Simulation summary

According to r²SCAN+rVV10, In2Ti4O9 in P-1, no. 2 has a theoretical density of 4.59 g/cm3, an energy relative to the most stable decomposition products of 83 meV atom⁻¹ and a cohesive energy (E_coh) of 6.21 eV atom⁻¹.
At the r²SCAN level, NiRh3 in I4/mmm, no. 139 shows a theoretical density of 11.67 g/cm3, an energy relative to the most stable decomposition products of 16 meV atom⁻¹, a cohesive energy (E_coh) of 5.23 eV atom⁻¹ and an electronic DOS g(E_F) of 1.05 per eV per atom.
At the GGA-PBEsol level, BaHfN2 in P4/nmm shows a theoretical density of 8.15 g/cm3 and an energy relative to the most stable decomposition products of -98 meV atom⁻¹.
According to r²SCAN+rVV10, Sr3AlO4F in Pnma, no. 62 has a theoretical density of 4.77 g/cm3, an energy relative to the most stable decomposition products of 21 meV atom⁻¹ and a cohesive energy (E_coh) of 5.81 eV atom⁻¹.